[r2SCAN on r2SCAN+rVV10 geometries] free-standing (101)-cut membrane of rutile-structured TiO2 (P42/mnm) comprising 10 cationic layers, unpassivated (remark: not checked against measurements; these methods wrongly put other TiO2 phases below rutile): relative energy with respect to the bulk rutile phase (P42/mnm) = 194.8 meV per cation